{"formula": "indium monotelluride", "case": "sheet, on the lattice of InSe", "xc": "HSE06@PBE", "theoretical band-gap energy [eV]": 2.18}
{"formula": "Zr2ScKO6", "sg": "Pmm2, orthorhombic", "case": "at 6 GPa", "xc": "PBEsol", "theoretical band-gap energy [eV]": 3.56}
{"formula": "K2S3", "sg": "Cmc21", "xc": "HSE06@PBE", "theoretical band-gap energy [eV]": 2.31}
{"formula": "FeTiTe4", "sg": "P2/m, monoclinic", "xc": "HSE06", "remark": "not the ground state", "theoretical band-gap energy [eV]": 0.00}
{"formula": "ScPb2TaO6", "sg": "Pmm2", "xc": "HSEsol", "theoretical band-gap energy [eV]": 3.63}
{"formula": "Mo4SeTe7", "sg": "Pm", "xc": "HSE06", "theoretical band-gap energy [eV]": 1.09}
{"formula": "ReVSe4", "case": "sheet, on the lattice of VReS4", "xc": "PBE", "theoretical band-gap energy [eV]": 1.01}
{"formula": "gallium telluride", "sg": "P63mc, hexagonal", "xc": "HSE06@PBE", "theoretical band-gap energy [eV]": 0.55, "experiment": "GaTe (layered, C2/m): band gap = 1.8 eV (0 K)"}
{"formula": "SnNi4Hf", "sg": "F-43m, cubic", "xc": "rev-vdW-DF2", "theoretical band-gap energy [eV]": 0.00}
{"formula": "ordered Hf0.75Zr0.25N", "sg": "Pm-3m, cubic", "xc": "LDA", "theoretical band-gap energy [eV]": 0.00}
{"formula": "ZrHf2SiO8", "sg": "Amm2, orthorhombic", "case": "on the lattice of Hf2ZrTiO8", "xc": "PBEsol", "theoretical band-gap energy [eV]": 3.19}
{"formula": "HfLaKO4", "sg": "P4/nmm, tetragonal", "case": "on the lattice of KLaTiO4", "xc": "HSE06", "theoretical band-gap energy [eV]": 4.91}
{"formula": "LaYNb2O8", "sg": "C2", "xc": "HSEsol", "theoretical band-gap energy [eV]": 5.28}
{"formula": "MoSeTe", "sg": "P-6m2, hexagonal", "case": "P-6m2 order with 0% unlike pairs", "xc": "r²SCANh", "theoretical band-gap energy [eV]": 1.08}
{"formula": "PbSrHfSnO6", "sg": "Pmmm", "case": "at 12 GPa", "xc": "HSE06@PBE", "theoretical band-gap energy [eV]": 4.67}
{"formula": "Sc2CdSnO6", "sg": "P-6m2", "xc": "PBEsol", "theoretical band-gap energy [eV]": 0.00}